Computed values

Sn on the Pb site in orthorhombic lead zirconium oxide (Wyckoff site 4g, coordinated by 4 O atoms, average bond length 2.50 Å) was studied in HSE06 (remark: a charge may not be stable; the carriers may be the host's own; the host's gap is unsure), where its E(0/2-) - E_VBM equals 3.77 eV and its E_CBM - E(0/2-) equals 0.12 eV. Within ωB97M-V//ωB97X-D3(BJ), the gas-phase dissociation Si(vinyl)3⁻ → Si(vinyl)2⁻ + C2H3 (remark: not checked against measurements) is found to have a dissociation energy at 0 K of 3.32 eV. An O atom (bonded to 2 In and 1 Zn at 1.93 to 2.06 Å) in InGaZnO4 (amorphous, quench rate = 3 K/ps) (quenched structure 1, no defects) was studied in r2SCAN (remark: such values missed their lab check; a learned potential made the glass), where its ¹⁷O quadrupole coupling constant (C_Q) equals 5.02 MHz and its η_Q equals 0.14. Within CCSD(T)//ωB97X-D3(BJ), the gas-phase dissociative electron attachment e⁻ + BBr3(SMe2) → BBr2(SMe2) + Br⁻ (remark: not checked against measurements) is found to have a thermochemical threshold at 0 K of 0.67 eV. the gas-phase dissociation SiF3Cl → SiF2Cl + F was studied in ωB97M-V//ωB97X-D3(BJ) (remark: not checked against measurements), where its D_0 equals 6.91 eV. the formation of ring-opened BBB* from cyclo[BBB]* on ruthenium (10-15) was studied in harmonic transition-state theory on r²SCAN+rVV10//rev-vdW-DF2 (remark: the same calculation in rev-vdW-DF2 missed its lab check on barriers), where its 200 °C forward rate constant, log10(k/s⁻¹) equals 10.5, its 300 °C forward rate constant, log10(k/s⁻¹) equals 11.0, its 400 °C forward rate constant, log10(k/s⁻¹) equals 11.3 and its 300 °C reverse rate constant, log10(k/s⁻¹) equals 5.6. Within ωB97M-V//ωB97X-D3(BJ), the gas-phase dissociation F3NO → NF3 + O (remark: not checked against measurements) is found to have a D_0 of 2.89 eV. A C atom (in a molecule with no bond to the surface; bonded to O and Co; one of 6 alike) of intact adsorbed dicobalt hexacarbonyl tert-butylacetylene on SiO2 (amorphous, Si-CH3 coverage 4.1 nm⁻²) (adsorbed at an areal density of 0.69/nm²) was studied in r²SCAN ΔSCF on r²SCAN+rVV10 geometries (remark: its lab check passed, but had no case like this; one small patch, and a learned potential made the glass; less sure, as electrons probably drifted into a level that the hole pulls down), where its C 1s core-level binding energy (CLBE, from the surface's pre-adsorption vacuum level, aligned to one measured peak) equals 292.31 eV. a free-standing (101) film of 5 cation layers cut from tetragonal (P42/nmc) Hf0.5Zr0.5O2 (indexed on a 3.6 × 3.6 × 5.2 Å cell, Hf and Zr in alternate planes, with 1 × (O replaced by 2 F) on each face per 45 Å² cell) was studied in r²SCAN+rVV10 (remark: not checked against measurements; the k-mesh can miss a band edge), where its EA (bulk band edge, higher-vacuum-level surface) equals 3.61 eV and its electron affinity from the bulk CBM at the surface with the lower vacuum level equals 3.58 eV. An In atom (in CH3In; bonded to C, and to 2 Si of the surface) of reacted InMe3 (split into CH3In (on Si) and 2 × CH3 (on Si)) on hydrogen-passivated Si(100)-2×1 surface with a single H on every dimer atom (adsorbed at an areal density of 0.85/nm²) was studied in r²SCAN+rVV10 (remark: other products may be lower), where its In–C bond length equals 2.16 angstrom, its r(In_ads–Si_surf) equals 2.56 angstrom and its perpendicular height above the outermost heavy atom of the adsorbate-free substrate equals 0.3 angstrom. Within r2SCAN, the vacancy Frank partial in gallium(III) arsenide (GaAs) (F-43m) (Burgers vector 1/3⟨111⟩, line along ⟨110⟩, fault plane (111), core structure: 5/7 ring, with every atom fourfold, dipole array with cores 17 Å apart) (remark: not checked against measurements; the cell has little or no gap, so it may not be converged) is found to have a θ_min at the As core of 83 degrees and a largest bond angle in the As core of 139 degrees. Within harmonic transition-state theory on rev-vdW-DF2, the dissociation of adsorbed HCHO into adsorbed HCO and H on Co(0001) (remark: this method missed its lab check on barriers) is found to have a 200 °C forward rate constant, log10(k/s⁻¹) of 12.0, a 300 °C forward rate constant, log10(k/s⁻¹) of 12.2, a 400 °C forward rate constant, log10(k/s⁻¹) of 12.3, a log10 of the reverse rate coefficient in s⁻¹ per surface site at 300 °C, for unit coverages of the reacting species of 8.9 and a common logarithm of the reaction probability per molecule striking the surface from the gas at 300 °C of 0.0.